Task: estimate the r2SCAN+rVV10 result for BaSb2S4 in P21/c.
Answer: formation energy -1.0 eV/atom

Q: What does r2SCAN+rVV10 give for Zr$_2$In$_2$ScTe$_6$ in Cm (without spin polarization)?
A: The formation energy is -0.9 eV/atom.

Q: What does r2SCAN+rVV10 give for Al$_{16}$Pd$_7$Sc$_6$ in Fm$\bar{3}$m?
A: The formation energy is -0.8 eV/atom.

Task: estimate the DFT-r2SCAN result for thorium germanate in I4$_1$/a.
Answer: formation energy -3.0 eV/atom

Q: What does DFT-r2SCAN give for FeCo4Ni4 in I4/mmm?
A: The formation energy is 0.0 eV/atom.

Task: estimate the DFT-HSE06 result for InYSe$_3$ in I4$_1$/amd.
Answer: formation energy -1.3 eV/atom

Q: What does DFT-r2SCAN give for InCe$_2$Ge$_2$ in P4/mbm?
A: The formation energy is -0.8 eV/atom.

Task: estimate the rev-vdW-DF2 result for IrNdI in R$\bar{3}$m.
Answer: formation energy -1.1 eV/atom

Task: estimate the DFT-r2SCAN result for LiMgSn in F-43m.
Answer: formation energy -0.2 eV/atom

Q: What does DFT-r2SCAN give for Al$_3$Hf$_3$C in Fd$\bar{3}$m?
A: The formation energy is -0.6 eV/atom.

Q: What does DFT-r2SCAN give for AuMg in Pm$\bar{3}$m (without spin polarization)?
A: The formation energy is -0.6 eV/atom.

Task: estimate the DFT-r2SCAN result for Ir$_{17}$TcMg$_{36}$ in P4/mmm.
Answer: formation energy -0.3 eV/atom

Task: estimate the DFT-r2SCAN result for V4SiSb2 in I4/mcm.
Answer: formation energy -0.4 eV/atom

Task: estimate the DFT-HSE06 result for HgAg$_2$SiSeS$_3$ in Cm.
Answer: formation energy -0.4 eV/atom

Task: estimate the DFT-r2SCAN result for Ba$_{24}$Sc$_{23}$O$_{60}$As in Pm.
Answer: formation energy -3.4 eV/atom

Q: What does DFT-r2SCAN give for TiBi$_2$O$_5$ in Pnma?
A: The formation energy is -2.0 eV/atom.

Q: What does DFT-r2SCAN give for TiTaB3 in Cmcm?
A: The formation energy is -1.0 eV/atom.

Task: estimate the r2SCAN+rVV10 result for ordered Na$_{0.5}$Li$_{0.5}$GaSi$_2$O$_6$ in C2.
Answer: formation energy -2.7 eV/atom

Q: What does DFT-r2SCAN give for GaIr$_2$Ge$_2$ in P$\bar{3}$m1?
A: The formation energy is -0.2 eV/atom.

Q: What does DFT-r2SCAN give for Fe$_{31}$Ba in Fm$\bar{3}$m?
A: The formation energy is 0.2 eV/atom.

Task: estimate the DFT-r2SCAN result for Sn$_{18}$Hf$_{36}$LiP$_{17}$ in P$\bar{3}$m1.
Answer: formation energy -0.8 eV/atom

Q: What does DFT-r2SCAN give for Cu$_5$Pd$_4$Sb in P$\bar{1}$?
A: The formation energy is -0.2 eV/atom.

Task: estimate the DFT-r2SCAN result for Sn$_4$Hf$_5$ in P6$_3$/mcm.
Answer: formation energy -0.4 eV/atom

Q: What does HSEsol give for sulvanite-type copper tantalum sulfide in P$\bar{4}$3m?
A: The formation energy is -0.8 eV/atom.

Q: What does DFT-r2SCAN give for LiUNbO6 in P21/c?
A: The formation energy is -3.0 eV/atom.

Task: estimate the r2SCAN+rVV10 result for Sc$_3$Te$_2$Se in C2/m.
Answer: formation energy -1.5 eV/atom

Task: estimate the DFT-r2SCAN result for In$_2$CuAgS$_4$ in I$\bar{4}$.
Answer: formation energy -0.6 eV/atom

Task: estimate the r2SCAN+rVV10 result for ZnCd$_7$NHTe$_8$ in P1.
Answer: formation energy -0.4 eV/atom

Q: What does r2SCAN+U give for ytterbium chromite in Pnma?
A: The formation energy is -3.0 eV/atom.

Q: What does r2SCAN+rVV10 give for Zn$_2$NiTi$_3$ in P$\bar{3}$m1?
A: The formation energy is -0.2 eV/atom.

In experiments on Mo5Si3 (I4/mcm), the formation enthalpy is -74.1 kcal/mol (298 K).
Task: estimate the DFT-PBEsol result for D8m pentamolybdenum trisilicide.
Answer: formation energy -0.5 eV/atom

Task: estimate the DFT-HSE06 result for ZrHf$_2$N$_4$ in Cmcm.
Answer: formation energy -1.7 eV/atom